According to DFT-PBEsol, hexagonal intermetallic CrMoPt6 in P-6m2, No. 187 (remark: doubtful: two programs disagree under PBEsol) has a net magnetization of 0.33 Bohr magnetons per atom.
According to DFT-PBEsol, the (10-11) surface of CoPt2Cu2 in R-3m (4.6 Å film) has a net magnetization of 0.54 Bohr magnetons per atom.
At the DFT-HSE06 level, the (11-20) surface of trigonal indium manganese gallium fluoride InMnGaF6 in P312, No. 149 (film 5.4 angstroms in thickness) shows a net magnetization of 0.56 Bohr magnetons per atom.
At the rVV10 level, an isolated sheet of monoclinic CrS6Sb2 in C2/m, No. 12 (2 layers thick) shows a net magnetization of 0.24 Bohr magnetons per atom.
At the DFT-PBEsol level, the (110) surface of tetragonal intermetallic CrPd4Au4 in I4/mmm, No. 139 (film 11.9 angstroms in thickness) (remark: not the ground state) shows a net magnetization of 0.38 Bohr magnetons per atom.
According to DFT-HSE06, the (110) surface of cubic cesium sodium titanium bromide Cs2NaTiBr6 in Fm-3m, No. 225 (film 11.5 angstroms in thickness) has a net magnetization of 0.10 Bohr magnetons per atom.
At the DFT-PBEsol level, the (001) surface of tetragonal manganese gallium germanide MnGaGe in I4/mmm, No. 139 (film 23.0 angstroms in thickness) shows a net magnetization of 0.61 Bohr magnetons per atom.
At the DFT-r2SCAN level, the (10-10) surface of hexagonal vanadium iron silicide V2Fe3Si in P63/mmc, No. 194 (film 8.0 angstroms in thickness) (remark: doubtful) shows a net magnetization of 0.83 Bohr magnetons per atom.
At the DFT (LDA) level, hexagonal intermetallic UPdGa in P-62m, No. 189 shows a net magnetization of 0.67 Bohr magnetons per atom.
According to DFT-HSE06, orthorhombic vanadium gallium oxide VGaO3 in Cmcm, No. 63 (remark: not the ground state) has a net magnetization of 0.40 Bohr magnetons per atom.
According to DFT-PBEsol, a (100) slab of intermetallic ScZr2Co (film thickness ~9 Å, plane indexed on the ordered lattice, Ir replacing the outermost Co atoms) has a net magnetization of 0.02 Bohr magnetons per atom.
At the DFT (LDA) level, a sheet of Li2RuBr6 in P-31m (1 layer) shows a net magnetization of 0.22 Bohr magnetons per atom.
According to MS0, trigonal Nd2O2S in P-3m1, No. 164 has a net magnetization of 1.20 Bohr magnetons per atom.
At the vdW-DF level, the (110) surface of cubic intermetallic NbMnRuIr in F-43m, No. 216 (film 8.7 angstroms in thickness) shows a net magnetization of 1.00 Bohr magnetons per atom.
According to DFT-PBEsol, orthorhombic Al5CoCu2NiRu in Amm2, No. 38 has a net magnetization of 0.01 Bohr magnetons per atom.
At the DFT-PBEsol level, hexagonal iron cobalt silicide FeCoSi in P-62m, No. 189 shows a net magnetization of 0.90 Bohr magnetons per atom.
According to DFT-PBEsol, PtNi2 in I41/amd has a net magnetization of 0.55 Bohr magnetons per atom.
At the DFT-HSE06 level, the (010) surface of monoclinic sodium uranium oxide Na2UO3 in C2/m, No. 12 (film 5.1 angstroms in thickness) shows a net magnetization of 0.33 Bohr magnetons per atom.
According to DFT-PBEsol, perovskite F3MnRb in Pm-3m, No. 221 (remark: not the ground state) has a net magnetization of 1.00 Bohr magnetons per atom.
According to DFT-PBEsol, the (110) surface of orthorhombic intermetallic Co6Ni3Cu in Amm2, No. 38 (film 7.6 angstroms in thickness) has a net magnetization of 1.22 Bohr magnetons per atom.
According to PBEsol+SOC, the (100) surface of tetragonal intermetallic U2Co2Al in P4/mbm, No. 127 (film 3.5 angstroms in thickness) has a net magnetization of 0.21 Bohr magnetons per atom.
According to r2SCAN+rVV10, the (11-20) surface of Co2AgAl in P3m1 (5.4 Å film) has a net magnetization of 0.92 Bohr magnetons per atom.
At the DFT (LDA) level, the (11-20) surface of NiAs-type CoSb (film 5.7 angstroms in thickness) shows a net magnetization of 0.22 Bohr magnetons per atom.
At the DFT-HSE06 level, the (110) surface of cubic intermetallic MnFeAl2 in Fm-3m, No. 225 (film 8.2 angstroms in thickness) shows a net magnetization of 1.51 Bohr magnetons per atom.